Computed values

crystal  case  theory  remark  Ga 1s binding energy shift in the initial-state approximation, relative to the Ga mean in the pristine film [eV]  initial-state contribution to the Ga 1s binding energy shift, referenced to the same atom with no defect present [eV]
amorphous In-Ga-Zn-O (In:Ga:Zn = 1:4:1)  Ga atom (bonded to 4 O; to 5 O without the defect; 3.75 Å from the defect) at an O vacancy holding one H (charge -1; as H on metal; the missing O was bonded to 2 Ga and 1 Zn; nearest metals Ga at 1.3 Å, Ga at 1.7 Å, Zn at 2.1 Å, Ga at 3.0 Å and Ga at 3.5 Å)  r2SCAN  not checked against measurements; a learned potential made the glass; metals trap two of the electrons, and in HSE06 such forms are almost never as stable as charge +1; without the cell's charged background, about 0.2 eV higher per unit of positive charge; with the core hole its sign may differ  -0.03  -0.27
a-InGaZnO₄ (cooling rate 270 K/ps)  Ga atom (neighbours O at 1.88, 1.88, 1.94, 1.96 and 2.10 Å; nearest metal Zn at 2.73 Å; 2.7 Å from the defect) at interstitial H (charge +1; as a hydroxyl; nearest metals Zn at 2.3 Å, Zn at 2.5 Å, Ga at 2.7 Å, Ga at 3.0 Å and In at 3.0 Å)  r2SCAN  not checked against measurements; a learned potential made the glass; without the cell's charged background, about 0.2 eV higher per unit of positive charge; with the core hole its sign may differ  0.57  0.53
Ga-Zn-O in the amorphous phase (Ga:Zn at. ratio 2:1)  Ga atom (bonded to 5 O; to 4 O without the defect; 2.60 Å from the defect) at interstitial H (charge +1; as a hydroxyl; nearest metals Ga at 2.3 Å, Ga at 2.6 Å, Ga at 2.7 Å, Ga at 3.1 Å and Ga at 3.3 Å)  r2SCAN  not checked against measurements; a learned potential made the glass; includes a lasting rearrangement of the glass; without the cell's charged background, about 0.2 eV higher per unit of positive charge; with the core hole its sign may differ  -0.13  0.17
Ga-Zn-O in the amorphous phase (Ga:Zn at. ratio 5:1)  Ga atom (bonded to 4 O; 3.19 Å from the defect) at an O vacancy holding two H (charge +2; as one H on metal and a hydroxyl; the missing O was bonded to 3 Ga; nearest metals Ga at 1.8 Å, Ga at 2.0 Å, Ga at 2.2 Å, Ga at 3.1 Å and Zn at 3.6 Å)  r2SCAN  not checked against measurements; a learned potential made the glass; without the cell's charged background, about 0.2 eV higher per unit of positive charge; with the core hole its sign may differ  -0.31  0.09
Ga-Zn-O in the amorphous phase (Ga:Zn at. ratio 1:1)  Ga atom (bonded to 4 O; 3.62 Å from the defect) at an O vacancy with one H 2.2 Å away (charge -1; as H on metal; the missing O was bonded to 1 Ga and 3 Zn; the metals nearest to the vacant site are Zn at 1.5 Å, Zn at 1.9 Å, Zn at 2.1 Å, Ga at 2.3 Å and Ga at 3.4 Å)  r2SCAN  not checked against measurements; a learned potential made the glass; the structure isn't a minimum in HSE06; metals trap two of the electrons; without the cell's charged background, about 0.2 eV higher per unit of positive charge; with the core hole its sign may differ  -0.09  0.07
In-Ga-O in the amorphous phase (In:Ga at. ratio 1:2)  Ga atom (bonded to 4 O; 3.72 Å from the defect) at interstitial H (charge -1; as H on metal; nearest metals Ga at 1.8 Å, In at 2.1 Å, In at 2.4 Å, In at 3.3 Å and Ga at 3.5 Å)  r2SCAN  not checked against measurements; a learned potential made the glass; usually not the lowest form at this charge; includes a lasting rearrangement of the glass; without the cell's charged background, about 0.2 eV higher per unit of positive charge; with the core hole its sign may differ  -0.24  -0.12
non-crystalline Ga₂O₃  Ga atom (bonded to 5 O; 3.38 Å from the defect) at an O vacancy holding one H (charge -1; as H on metal; the missing O was bonded to 3 Ga; nearest metals Ga at 1.4 Å, Ga at 1.5 Å, Ga at 2.6 Å, Ga at 2.8 Å and Ga at 3.4 Å)  r2SCAN  not checked against measurements; a learned potential made the glass; the structure isn't a minimum in HSE06; metals trap two of the electrons; without the cell's charged background, about 0.2 eV higher per unit of positive charge; with the core hole its sign may differ  0.59  -0.33
In-Ga-O in the amorphous phase (In:Ga at. ratio 1:5)  Ga atom (bonded to 5 O; 3.97 Å from the defect) at an O vacancy with one H 3.2 Å away (charge -1; as H on metal; the missing O was bonded to 3 Ga; the metals nearest to the vacant site are Ga at 1.6 Å, In at 1.8 Å, Ga at 2.1 Å, Ga at 3.1 Å and Ga at 3.4 Å)  r2SCAN  not checked against measurements; a learned potential made the glass; metals trap two of the electrons, and in HSE06 such forms are almost never as stable as charge +1; without the cell's charged background, about 0.2 eV higher per unit of positive charge; with the core hole its sign may differ  0.08  -0.18
amorphous In-Ga-Zn oxide (In:Ga:Zn = 2:3:1)  Ga atom (bonded to 4 O; to 5 O without the defect; 2.84 Å from the defect) at an O vacancy holding one H (charge +1; as H on metal; the missing O was bonded to 1 In and 2 Ga; nearest metals Ga at 1.8 Å, In at 1.9 Å, Ga at 2.8 Å, Ga at 3.3 Å and Ga at 3.4 Å)  r2SCAN  not checked against measurements; a learned potential made the glass; without the cell's charged background, about 0.2 eV higher per unit of positive charge; with the core hole its sign may differ  0.40  0.13
amorphous Ga-Zn oxide (Ga:Zn = 1:2)  Ga atom (bonded to 4 O; 2.59 Å from the defect) at interstitial H (charge +1; as a hydroxyl; nearest metals Zn at 2.3 Å, Zn at 2.4 Å, Ga at 2.6 Å, Zn at 2.7 Å and Zn at 3.1 Å)  r2SCAN  not checked against measurements; a learned potential made the glass; includes a lasting rearrangement of the glass; without the cell's charged background, about 0.2 eV higher per unit of positive charge; with the core hole its sign may differ  0.36  0.15